First-principles data

Cu3Si (P4/mmm) was studied in GGA-PBEsol, where its electrical resistivity at 300 K equals 6.0 μΩ·cm. As measured, Cu3Si (phase not stated) has a resistivity of 53 μΩ cm (film, 293 K).
Within r²SCAN, MgHf4InC2 (P-6m2) is found to have an electrical resistivity at 300 K of 17.6 μΩ·cm.
ZrSb2 (P4/nmm, tetragonal) was studied in GGA-PBEsol, where its electrical resistivity at 300 K equals 36.1 μΩ·cm.
Sc2Pd2Zn (Immm) (on the lattice of Sc2Ni2Zn) was studied in GGA-PBEsol, where its electrical resistivity at 300 K equals 22.4 μΩ·cm.
Ti4Ga3 (P6/mmm, hexagonal) was studied in r²SCAN, where its electrical resistivity at 300 K equals 17.0 μΩ·cm.
Within GGA-PBEsol, WPd3 (P63/mmc) is found to have an electrical resistivity at 300 K of 22.1 μΩ·cm.
SrNiCu2 (R3m) was studied in r²SCAN, where its electrical resistivity at 300 K equals 6.5 μΩ·cm.
Within r²SCAN, SrAgZnSi2 (I-4m2, tetragonal) is found to have an electrical resistivity at 300 K of 13.7 μΩ·cm.